DFT results

Calculations on hexagonal Ta₃Au₂N₂ (P6₃/mmc) with DFT-r2SCAN yield a cell volume per atom of 13.8 Å³/atom.
With r2SCAN+rVV10, we obtain for Ba4In7AlTe16 (Pm) a calculated density of 5.40 g/cm^3 and a cohesive energy (E_coh) of 3.51 eV/atom.
Calculations on Ca3P2 (Ia-3) with DFT-HSE06 yield a calculated bandgap of 2.58 eV.
Calculations on triclinic PbMgIn₄Al₄F₃₀ (P1̄) with r2SCAN+rVV10 yield an E_form of -3.25 eV/atom.
With DFT-r2SCAN, we obtain for K3NaSn2O6 (C2/m) a calculated density of 4.64 g/cm^3, a decomposition energy ΔE_d (compound minus competing phases) of -26 meV/atom and a cohesive energy (E_coh) of 4.11 eV/atom.
Calculations on the (021) facet of orthorhombic RbTaNb₂O₈ (Cmmm) with band alignment in G0W0 (on r2SCAN's bands) (remark: the crystal distorts in a learned potential) yield a G0W0 ionization potential of the most stable surface of 7.04 eV and a depth of the G0W0 quasiparticle conduction band edge below the vacuum level of 3.98 eV.
With DFT-r2SCAN, we obtain for hexagonal LaYCuPO₂ (P6₃mc) a cell volume per atom of 16.6 Å³/atom.
Calculations on Ba4WN4 (C2/c) with DFT-r2SCAN yield a calculated density of 6.45 g/cm^3 and a cohesive energy (E_coh) of 4.82 eV/atom.
With DFT-r2SCAN, we obtain for tetragonal Ta₄OsAu₂ (I4/mmm) a cell volume per atom of 17.1 Å³/atom.
Calculations on TaRh4Zn2 (Cmmm) with DFT-r2SCAN yield an E_form of -0.50 eV/atom.
Calculations on monoclinic CsLa₂AgSe₄ (C2/m) with r2SCAN+rVV10 yield a cell volume per atom of 31.3 Å³/atom.
With r2SCAN+rVV10, we obtain for the (211) facet of cubic iridium(III) fluoride (IrF₃) (Im3̄) a surface energy γ of 1.15 J/m2.
With DFT-r2SCAN, we obtain for rhombohedral MgGa₂GeO₆ (R3) a shear modulus μ of 106 GPa and an E of 272 GPa.
Calculations on monoclinic germanium(II) sulfide (GeS) (P2₁/c) with r2SCAN+rVV10 yield a calculated density of 4.03 g/cm^3 and a cohesive energy (E_coh) of 3.83 eV/atom. As measured, GeS (Pnma) has a cohesive energy of 715 kJ/mol (heats of formation). As measured, GeS (amorphous) has a density of 3.31 g/cm³ (red-brown form, specific gravity).
With DFT-r2SCAN, we obtain for rhombohedral Ba₂ThTiO₆ (R3̄) a net magnetic moment μ of 0.00 μ_B/atom.
Calculations on triclinic Ag₈Ga₇MoTe₄S₁₂ (P1) with DFT-r2SCAN yield an E_form of -0.47 eV/atom.
Calculations on cubic Co₄AlSi₃ (Im3̄m) with DFT-r2SCAN yield a net magnetic moment μ of 0.40 μ_B/atom.
Calculations on the (010) facet of monoclinic TaMo₅N₉ (Cm) with DFT-r2SCAN yield a work function φ of 3.97 eV.
With DFT-r2SCAN, we obtain for A-type yttrium(III) oxide (P3̄m1) a calculated density of 5.54 g/cm^3, a decomposition energy ΔE_d (compound minus competing phases) of 55 meV/atom and a cohesive energy (E_coh) of 7.17 eV/atom. Experimentally, Y2O3 (Ia-3) has a cohesive energy of 7.257 eV per atom (heats of formation). Experimentally, Y2O3 (cubic, Ia-3) has a density of 5.03 g/cm³ (X-ray density).
With DFT-r2SCAN, we obtain for monoclinic Ba₁₁As₄Se₅ (Cc) a cell volume per atom of 36.5 Å³/atom.
Calculations on Ba2In2O5 (Pbam) with DFT-r2SCAN yield a net magnetic moment μ of 0.00 μ_B/atom.
Calculations on the Heᵢ defect in monoclinic FePtP₆ (C2/m) with BEEF-vdW yield a net spin moment change of the simulation cell after inserting one helium atom of 0.00 μ_B.
With DFT-r2SCAN, we obtain for tetragonal CuBeGePN₄ (I4̄) a clamped-ion permittivity ε_∞ computed with the r2SCAN functional of 5.74.
With DFT-r2SCAN, we obtain for a neutral O vacancy in La2GaAlO6 (R-3) a vacancy-induced Δμ_tot of 0.00 μ_B.
With r2SCAN+rVV10, we obtain for In3GaTe4 (R3m) a net magnetic moment μ of 0.00 μ_B/atom.
With HSE06+D3, we obtain for As15Te2S16Br15 (P1) a calculated band gap with SOC of 1.10 eV, a calculated density of 4.38 g/cm^3 and a decomposition energy ΔE_d (compound minus competing phases) of 29 meV/atom.
With r2SCAN+rVV10, we obtain for monoclinic GdCd₇Zn₈AsTe₇Se₈ (Cm) (remark: the magnetic order is undecided) a site magnetic moment (max.) of 7.00 μ_B, a magnetization of 0.09 T and an E(lowest non-FM order) − E(FM) of 0.0 meV per magnetic atom.
With DFT-r2SCAN, we obtain for Mo6AlSi (Pm-3) an E_form of -0.30 eV/atom.
With DFT-HSE06, we obtain for RbNa2Ba2H5Br2 (I4/mmm) a calculated direct band gap of 4.35 eV.
With DFT-r2SCAN, we obtain for orthorhombic Zr₂AlSi₃ (Amm2) a net magnetic moment μ of 0.00 μ_B/atom.
Calculations on the neutral V_Ge defect in tetragonal Zn₂GeTe₄ (I4̄2m) with r2SCAN+rVV10 yield a vacancy-induced Δμ_tot of 0.00 μ_B.
With r2SCAN+rVV10, we obtain for rhombohedral ZnAlSbTe (R3m) a net magnetic moment μ of 0.00 μ_B/atom.